compound & symmetry & case & method & remark & result & expt. \\
\hline
Ta2MoS5Se & Cm & sheet, 2 layers & r²SCAN+D3(BJ) & - & density of states within about 0.2 eV of the Fermi level 0.588 states/eV per atom & - \\
Pb$_{2}$Ru & P4$_{2}$/mnm & - & PET-MAD-S 1.6 (machine-learned potential) & - & volume 26 Å³/atom & - \\
Y2Sc3GaN6 & C2/m & (100) surface, 13.7 Å film & HISS & - & calculated band gap 2.0 eV & - \\
AgF$_{11}$FeZr$_{2}$ & C2/m & Hf substitutional on Zr, 1-in-4 replacement & r²SCAN & - & lattice constant a 9.290 Å; lattice constant b 6.897 Å; lattice constant c 7.787 Å; mean distance from the doped site to its 7 nearest neighbours 2.058 Å; change in volume per atom -0.313 % & - \\
MnS$_{2}$ & R$\bar{3}$m & - & vdW-DF2 & - & density of states within about 0.2 eV of the Fermi level 0.327 states/eV per atom; mean Fermi velocity 1.952 10⁵ m/s; spin polarisation near the Fermi level -21.64 %; largest spin moment on one atom 2.810 μB & MnS2 (Pa-3): ordered moment 5 μB (for Mn, 4.2 K) \\
InScZr & P6$_{3}$/mmc & - & HSE & - & density of states within about 0.4 eV of the Fermi level 0.968 states/eV per atom & - \\
N$_{4}$UW & P4/mmm & - & r²SCAN & - & lattice constant a 3.596 Å; lattice constant c 5.064 Å; density 12.12 g/cm³; mean distance to the nearest neighbour 2.174 Å; mean distance from W to its 8 nearest neighbours 2.162 Å & - \\
FeMn$_{2}$Ni$_{2}$Pt & P4mm & - & PET-OMat-S (machine-learned potential) & without LO-TO splitting & highest zone-center phonon frequency 250 cm-1 & - \\